* bare TiSi2(001) in the C54 phase, reaction RuO4 → Ru* + O* + O* + O* + O* (in which further bonds part too), 1.57 nm² supercell: RPBE//r2SCAN+rVV10 (remark: r2SCAN+rVV10 missed its lab check on barriers; a higher saddle may lie on the way; a lower path may exist; other bonds change too; the slab has a lower form) transition-state energy relative to the separated reactants -7.84 eV, highest energy barrier from a minimum lying on the path itself 0.00 eV